| formula | system | functional | shortest adsorbate–surface Cl–Ru distance [Å] |
|---|---|---|---|
| Cl$_2$ adsorbed on the clean Ru(0001) surface | coverage 0.99 per nm², reacted: split into 2 × Cl (on Ru), 1 Cl-Cl bond opened | RPBE | 2.52 |